Simulation summary

clean (110) surface of InP, O atom (bonded to C, and to In of the surface; accepting an H bond from O) of intact adsorbed acetylacetone (enol), 0.68 nm⁻² coverage
functional: r2SCAN ΔSCF on r2SCAN+rVV10 geometries
remark: not checked against measurements
initial-state part of the O 1s shift (relative to O bonded to C in gaseous Hacac): 1.89 eV

pristine hexagonal La$_{2}$O$_{3}$(0001), surface O atom (bonded to 4 La; 0.8 Å below the adsorbate-free surface's top heavy atom; one of 3 alike) beside the adsorbed product of the step HfCl4 → HfCl3* + Cl*, 0.83 nm⁻² coverage
functional: r2SCAN ΔSCF on r2SCAN+rVV10 geometries
remark: its lab check passed, but had no case like this; the substrate's O line converged slowly; the product may have lower forms
initial-state O 1s chemical shift referenced to the substrate signal: -0.23 eV

hydroxylated monoclinic HfO$_{2}$ ($\bar{1}$11) facet with 2.3 terminal OH and 2.3 μ-OH groups per nm², O atom (in Cl3MoO; bonded to Mo) of the adsorbed product of the step O-H* + MoOCl4 → O-MoOCl3* + HCl, 0.76 nm⁻² coverage
functional: r2SCAN ΔSCF on r2SCAN+rVV10 geometries
remark: not checked against measurements; the product may have lower forms
initial-state part of BE(O 1s) − BE(1s of Mo-bonded O in MoOCl$_{4}$ gas): -1.87 eV

Cu$_{2}$O (cuprous oxide) (Pn$\bar{3}$m), vacancy–hydrogen defect pair (V$_{\mathrm{O}}$–H$_{\mathrm{i}}$), charge -1, atom: O with 4 Cu at 1.82 to 1.89 Å, 2.5 Å from the defect
functional: r2SCAN ΔSCF
remark: such values missed their lab check
O 1s BE shift due to initial-state effects, relative to the perfect lattice: -0.79 eV